DFT results

Compound; System; Method; Remark; ΔE_seg for the most stable segregation site, bulk Al substitutional reference (negative = attractive) [eV]
Cu solute at the Σ7(321)[-111] STGB of fcc Al; one solute atom per 1.19 nm²; DFT (r2SCAN); this method missed its lab check; -0.45